Computed values

| Formula | System | Theory | Remark | Result |
|---|---|---|---|---|
| Si dangling bond (backed by three N) near the interface of SiO2 on Si3N4 (model 2) | within non-crystalline Si$_3$N$_4$, 5.4 Å from interface no. 1 | TASK | one site in one model; a metastable level in HSE06; the same calculation in HSE06 missed its lab check | transition level above valence band of amorphous Si3N4 (+1/0) 1.38 eV |
| V_N defect in the interface region of a-Al$_2$O$_3$ on a-Si$_3$N$_4$ | distance to interface 2 = 0.2 Å, in a-Si$_3$N$_4$, nearest neighbors 2 × Al, 2 × Si | hybrid DFT (HSE06) | one site in one model; a metastable level; this method missed its lab check | transition level above valence band of amorphous Si3N4 (+1/0) 1.65 eV; transition level below conduction band of amorphous Si3N4 (+1/0) 2.80 eV; transition level above valence band of amorphous Al2O3 (+1/0) 3.79 eV; transition level below conduction band of amorphous Al2O3 (+1/0) 1.65 eV |
| Si vacancy defect near the (001) Si/Si$_3$N$_4$ interface | 9.3 Å into the Si from interface 2, Si coordination 4 | hybrid DFT (HSE06) | one site in one model; a nearby site is lower; a lower state of another sort isn't counted; the defect moves or rebonds away from this site; this method missed its lab check | transition level above valence band of amorphous Si3N4 (-1/-2) 2.29 eV; transition level below conduction band of amorphous Si3N4 (-1/-2) 2.15 eV |